We ran HSE06 on Ga substituting for Al in ZrNiCuAl [F-43m] (1 in 8) and found that its substitution energy is 0.14 eV.
We ran r2SCAN+SOC on arsenic replacing tin (4-fold site) in La2Rh4GaSn3 [C222, #21] (substitution level 1/9) (remark: doubtful: it includes the strain energy of another functional's geometry) and found that its substitution energy is -0.95 eV.
When aluminum replacing indium (next to 2 As and 2 P) in In2Ga5P6As [P1, #1] (substitution level 1/4) is calculated with PBEsol, the substitution energy is -0.77 eV.
When sulfur replacing nitrogen (site 3 of 3) in Ti4VC2N3 [R3m, #160] (substitution level 1/12) is calculated with r²SCAN, the substitution energy is 1.76 eV.